Calculations on Bi₂ZnSe₄ (bismuth zinc selenide) (space group C2/m) with r²SCAN+rVV10 yield a single-crystal elastic constant C44 of 6.3 GPa, a single-crystal elastic constant C55 of 17.0 GPa, a single-crystal elastic constant C66 of 30.1 GPa, a single-crystal elastic constant C15 of -3.1 GPa, a single-crystal elastic constant C25 of 0.3 GPa and a single-crystal elastic constant C35 of -1.0 GPa.
With r²SCAN+U, we obtain for Sr2FeF6 (space group P21/c) a single-crystal elastic constant C46 of 1.5 GPa.
With DFT-r2SCAN, we obtain for WMoRuPt (space group Pmmm) a single-crystal elastic constant C11 of 445 GPa, a single-crystal elastic constant C12 of 277 GPa, a single-crystal elastic constant C13 of 220 GPa, a single-crystal elastic constant C22 of 450 GPa, a single-crystal elastic constant C23 of 215 GPa and a single-crystal elastic constant C33 of 516 GPa.
Calculations on intermetallic PtAu₄ (space group I4/m) with DFT-r2SCAN yield a single-crystal elastic constant C16 of -12.1 GPa.
With DFT-r2SCAN, we obtain for intermetallic ZrMn₆Al₆ (space group Imm2) a single-crystal elastic constant C11 of 270 GPa, a single-crystal elastic constant C12 of 25.2 GPa, a single-crystal elastic constant C13 of 29.8 GPa, a single-crystal elastic constant C22 of 222 GPa, a single-crystal elastic constant C23 of 49.7 GPa and a single-crystal elastic constant C33 of 195 GPa.
Calculations on Rb₂AlF₅ (rubidium aluminum fluoride) (space group P4/mmm) with DFT-r2SCAN yield a single-crystal elastic constant C11 of 51.8 GPa, a single-crystal elastic constant C12 of 5.5 GPa, a single-crystal elastic constant C13 of 19.6 GPa, a single-crystal elastic constant C33 of 99.8 GPa, a single-crystal elastic constant C44 of 19.0 GPa and a single-crystal elastic constant C66 of 8.7 GPa.
Calculations on intermetallic Sr₂Ga₃Al (space group P6̄m2) with DFT-r2SCAN yield a single-crystal elastic constant C11 of 113 GPa, a single-crystal elastic constant C12 of 29.3 GPa, a single-crystal elastic constant C13 of 17.0 GPa, a single-crystal elastic constant C33 of 74.5 GPa and a single-crystal elastic constant C44 of 28.6 GPa.
With r²SCAN+rVV10, we obtain for intermetallic Ba₆IrPd (space group C2/m) a single-crystal elastic constant C46 of -1.0 GPa.